DFT results

[r2SCAN] InAs (space group F-43m), Mg on In's site at the coherent twin boundary on (111), a rotation twin, charge -1: Bader charge of Mg at the site nearest the fault plane = 1.60 e, distance between magnesium and its closest atom, for Mg on the site nearest the fault plane = 2.601 angstrom, Bader charge of Mg far from the fault = 1.60 e, nearest-neighbor distance of Mg far from the fault = 2.599 angstrom
[PBEsol on rescaled r2SCAN geometries] CuAl2 (space group I4/mcm), O-O pair (interstitial O), θ phase structure, 96-site supercell (remark: not checked against measurements): binding energy of the lowest-energy configuration found (positive = attractive) = 0.394 eV
[r2SCAN+rVV10] Si4O5N2 on Si(001), Si dangling bond (backed by three Si, a centre of the Pb family) near the interface, 0.9 Å into the Si from interface 1, total charge 0, reaction: Si-H + HF → Si-F + H2 (remark: one path at one site in one model; the reactants have a lower arrangement; not checked against measurements): barrier for the forward reaction = 1.31 eV, EFS − EIS = -0.63 eV
[r2SCAN+rVV10//rev-vdW-DF2] SiO* on Si-terminated tetragonal MoSi2(112) with O* preadsorbed at 14.5 nm⁻², 1.24 nm² of surface per periodic cell (remark: the same calculation in rev-vdW-DF2 missed its lab check on clean surfaces; the surface itself rearranges; the layer rearranges into a higher form than its reference, and a lower one may exist; the layer has a lower arrangement that the search missed; may include a further rebuilding of the surface): binding energy to the surface (negative if bound) = -1.76 eV, adsorption energy penalty vs. the clean surface (positive = weaker binding) = 1.04 eV
[r2SCAN-D4//ωB97X-D3(BJ)] reactant complex of the gas-phase reaction Hf(N(CH3)2)3Cp + SiH3OH → Hf(N(CH3)2)3(OSiH3) + CpH, singlet; second reactant: a molecular model of a lone silanol, in its smallest model; surface modeled: silica (remark: not checked against measurements): 298 K enthalpy referenced to the isolated reactants = -51.2 kJ mol⁻¹
[ωB97M-V without VV10//ωB97X-D3(BJ)] gaseous Pt(OAc)2, name: bis(acetato)platinum (remark: not checked against measurements): rotationally averaged electronic polarisability in the static limit = 14.2 Å3
[r2SCAN+rVV10] Si(111), with one H on each top Si atom, etch step Cl2(g) → Cl (on a further Si) + Cl (on a further Si), with the surface's Si-Si and Si-Si parted (the first reaction of Cl2 near the Ge-Si back bond of (*Si)GeCl3), 1.15 nm² cell: ΔE_ZPE for the barrier measured from the adsorbed state = -0.01 eV, zero-point contribution to the energy of the transition state above the separated reactants = 0.01 eV, ZPVE correction to the adsorption energy before reaction = 0.02 eV, change in zero-point energy from the separated reactants to the product = 0.03 eV
[optB88-vdW//r2SCAN+rVV10] OH-terminated amorphous HfO2 (6.7 OH nm⁻²), reaction O-H* + MoOF4 → O-MoOF3* + HF, cell footprint 1.19 nm² (remark: r2SCAN+rVV10 missed its lab check on barriers; one patch of a glass that a learned potential made; the products lie above the transition state; the saddle covers only part of the step): ETS − E(separated reactants) = -1.36 eV
[RPBE] a C dangling bond (backed by three Si) near the interface of SiO2 on the polar faces of 4H-SiC (model 3), 0.8 Å into the 4H-SiC from interface 2, the C face, (000-1), of 4H-SiC against SiO2, total charge 0, reaction: C• + H2 → C-H + H (remark: one path at one site in one model; the same calculation in HSE06 missed its lab check): IS energy referenced to the separated reactants, neutral dangling bond and gas-phase H2 = 0.53 eV, energy of the transition state with respect to the neutral dangling bond plus free H2 = 1.15 eV, relative energy of the final state (zero: separated neutral dangling bond and H2 gas molecule) = 0.76 eV, total-energy change from separated reactants to separated products = 0.46 eV
[r2SCAN] arsenopyrite-type CoSb2, at the r2SCAN equilibrium geometry, lattice constants ordered b < a < c: average carrier speed at the Fermi level = 3.00 ×10⁵ m/s
[r2SCAN+rVV10 with HSE06 band edges] alpha-SnO (space group P4/nmm), Be on Sn's site (remark: this method missed its lab check): only thermodynamically stable charge state = 0.00 e
[DD-PBE0] O2 interstitial in amorphous In-Ga oxide with a cation ratio of In:Ga = 2:1, at a site beside a void where it rests at charge 0 as a triplet O2 molecule, with O bonded to In at 2.60 Å, and O bonded to In at 2.54 Å (remark: a learned potential made the glass; not checked against measurements, and a related check on crystals missed; one site in one model; includes a lasting rearrangement of the glass): correlation energy U including structural relaxation = -0.18 eV
[PBE0-D3(BJ)] gas-phase reaction MoOBr2 → MoBr2 + O (remark: not checked against measurements): ΔH_rxn at 298 K = 624.4 kJ mol⁻¹, ΔrS(298 K, 1 bar) = 139 J/(mol K)
[B3LYP-D4/C-PCM with no outer waters] [Al(C3H3O4)(H2O)4]2+ in water, octahedral, singlet, ligand bound by 2 carboxyl O, protonated at carboxyl O; ligand, in any protonation state: malonate: bond distance from aluminum to the nearest carboxyl oxygen of the ligand = 1.822 angstrom, greatest interatomic distance between aluminum and a carboxyl oxygen bonded to it = 1.912 angstrom, min. Al–water bond length = 1.910 angstrom, longest Al–O(H2O) bond = 1.924 angstrom
[LDA] Hf0.5Zr0.5O2:Lu (Pca2₁, 6.25% cation-site substitution, 1.56% of O sites vacant for charge balance), (001) film, in-plane biaxial strain 0%, a single quasi-random Hf15Zr15Lu2O63 configuration (remark: not checked against measurements): direction-averaged clamped-strain static permittivity = 22.5, static dielectric constant perpendicular to the film plane at constant strain = 23.6, one third of the trace of the optical dielectric tensor = 5.25, εaa(0) at fixed strain, a being the long axis = 19.8, constant-strain static dielectric constant, b-axis component = 24.1, static relative permittivity εr along the polar c-axis at constant strain = 23.6
[r2SCAN] amorphous In-Ga oxide (In:Ga = 1:1), O atom (neighbours In at 2.14 Å (which has 6 O), In at 2.16 Å (4 O), In at 2.21 Å (5 O); 2.85 Å from the defect) at an O vacancy (charge +1; the missing O was bonded to 2 In and 1 Ga; nearest metals In at 2.1 Å, In at 2.3 Å, Ga at 3.3 Å, In at 3.4 Å and In at 3.6 Å) (remark: a learned potential made the glass; it may ionize in a larger cell; this form is never the stable one in HSE06): Ns↑ − Ns↓ in the atom's PAW sphere = 0.007 electrons, p-orbital spin population in the atom's PAW sphere = 0.048 electrons